Computed values

Within PBEsol, CaPdAl6 (space group P4/mmm) is found to have a frequency of the lowest Γ-point optical mode (negative values denote imaginary frequencies) of 101.2 cm⁻¹, a basal-plane resistivity due to electron-phonon scattering at 300 K of 10.98 μΩ·cm, a phonon-induced electrical resistivity in the c direction at 300 K of 15.21 μΩ·cm, an electron-phonon coupling parameter of 0.306 and a 300 K electron mean free path of 13.49 nm.
Within r²SCAN, SrCaSF₂ (space group P4/mmm) (2 + 2 superlattice) is found to have a cell volume per atom of 17.9 Å³/atom.